With r²SCAN+rVV10, we obtain for monoclinic Ca₃AlN₃ (space group P2₁/c) a bulk modulus of 105 GPa.